First-principles data

Compound & Symmetry & System & Theory & Remark & Result & experimental value \\
\hline
Na2PtF6 & P321 & holes & r²SCAN+SOC & The holes are so heavy that they may hop rather than move in bands, which the calculation assumes & Seebeck coefficient at 900 K (doping 1e+18 per cm³) 818 μV/K; Seebeck coefficient at 900 K (doping 1e+19 per cm³) 621 μV/K; Seebeck coefficient at 900 K (doping 1e+20 per cm³) 422 μV/K; Seebeck coefficient at 900 K (doping 1e+21 per cm³) 218 μV/K & - \\
calcium zinc oxide (CaZn₃O₄) & Cm, no. 8 & - & r2SCAN & - & strongest Raman line 548 cm-1; strongest Raman line percent of area 23; strongest Raman line efficiency 39 ×10⁻⁹ per cm per sr; total Raman efficiency 160 ×10⁻⁹ per cm per sr; mean electronic permittivity 4.01 & - \\
AlGaP₂S₈ & P222, no. 16 & - & r²SCAN+rVV10 & - & volume 25.2 Å³ per atom & - \\
FNa₃O₄W & Pnma, no. 62 & - & r2SCAN & - & strongest Raman line 956 cm-1; strongest Raman line percent of area 42; strongest Raman line efficiency 64 ×10⁻⁹ per cm per sr; total Raman efficiency 150 ×10⁻⁹ per cm per sr; mean electronic permittivity 2.36 & - \\
Ge₂HfO₇Sn & C2, no. 5 & - & r2SCAN & signs depend on the cell's orientation & second-harmonic coefficient (d22) 5.30 pm/V; second-harmonic coefficient (d23) 1.15 pm/V; second-harmonic coefficient (d16) -0.75 pm/V; second-harmonic coefficient (d14) -0.53 pm/V & - \\
AuPSi & R3m, no. 160 & - & r2SCAN & - & vibrational free energy (50 K) 47 meV/atom; vibrational free energy (100 K) 42 meV/atom; vibrational free energy (200 K) 23 meV/atom; vibrational free energy (298 K) -4 meV/atom; vibrational free energy (600 K) -128 meV/atom; vibrational free energy (1000 K) -349 meV/atom & - \\
iron tantalum telluride (FeTaTe₃) & P2₁/m, no. 11 & - & r²SCAN+rVV10 & may be too low, without LO-TO splitting & highest phonon frequency 269 cm-1 & - \\
NiVO3 & P-1 & - & r²SCAN+U & - & rms displacement along one axis at 298 K (Ni) 0.064 Å; rms displacement along one axis at 298 K (V) 0.060 Å; rms displacement along one axis at 298 K (O) 0.070 Å & - \\
calcium orthogermanate & Pnma, no. 62 & - & r2SCAN & - & Frohlich mass (hole) 5.4 m_e; Frohlich mass (electron) 0.47 m_e & - \\
FeBO3 & Pnma & - & r²SCAN+U & - & highest phonon frequency 1366 cm-1; highest longitudinal phonon frequency at gamma 1366 cm-1; mean phonon frequency 534 cm-1; Debye temperature of the mean phonon frequency 1024 K; widest phonon gap 232 cm-1; zero point energy 99.2 meV/atom & FeBO3 (R-3c): Debye temperature = 830.2 K (single crystal, 298 K, from elastic constants, Hill average from single-crystal elastic constants, Brillouin scattering) \\
CoMgO₁₂P₄ & C2/c, no. 15 & - & r²SCAN+U & - & rms displacement along one axis at 298 K (Mg) 0.080 Å; rms displacement along one axis at 298 K (Co) 0.076 Å; rms displacement along one axis at 298 K (P) 0.073 Å; rms displacement along one axis at 298 K (O) 0.099 Å & - \\
magnesium hafnium titanium nitride (Mg₂HfTiN₄) & P2/m, no. 10 & electrons as charge carriers & HSE06+SOC & - & Seebeck coefficient at 600 K (doping 1e+18 per cm³) -586 μV/K; Seebeck coefficient at 600 K (doping 1e+19 per cm³) -390 μV/K; Seebeck coefficient at 600 K (doping 1e+20 per cm³) -207 μV/K; Seebeck coefficient at 600 K (doping 1e+21 per cm³) -74 μV/K & - \\
lanthanum palladium silicide (LaPd₂Si₂) & I4/mmm, no. 139 & - & r2SCAN & - & rms displacement at 298 K (La, c) 0.076 Å; rms displacement at 298 K (La, perpendicular to c) 0.073 Å; rms displacement at 298 K (Pd, c) 0.081 Å; rms displacement at 298 K (Pd, perpendicular to c) 0.094 Å; rms displacement at 298 K (Si, c) 0.080 Å; rms displacement at 298 K (Si, perpendicular to c) 0.082 Å & - \\
LaAgMgTe3 & P21/m & at 300 K & r²SCAN+rVV10 & - & lattice thermal conductivity 0.91 W/(m K); isotopically pure lattice thermal conductivity 0.91 W/(m K); lattice thermal conductivity in 100 nm grains 0.72 W/(m K); lattice thermal diffusivity 0.64 mm²/s; isochoric heat capacity 1.41 MJ/(m³ K); heat capacity weighted anharmonic linewidth percent of frequency 4.6 & - \\
As₄CdSi₂Zn & I4̄, no. 82 & - & r2SCAN & - & rms displacement along one axis at 298 K (Cd) 0.113 Å; rms displacement along one axis at 298 K (Zn) 0.110 Å; rms displacement along one axis at 298 K (Si) 0.086 Å; rms displacement along one axis at 298 K (As) 0.089 Å & - \\
barium chromium nitride (Ba₃CrN₃) & P6₃/m, no. 176 & - & r2SCAN & - & mean phonon frequency 265 cm-1; Debye temperature of the mean phonon frequency 508 K; widest phonon gap 427 cm-1; zero point energy 49.2 meV/atom; isochoric specific heat at 298 K 0.290 J/(g K) & - \\